Cl2 adsorbed on bare Cu(111), coverage 1.14 per nm², reacted: split into 2 × Cl (on Cu), 1 Cl-Cl bond opened
functional: RPBE
shortest Cl-Cu bond length between adsorbate and surface: 2.41 Å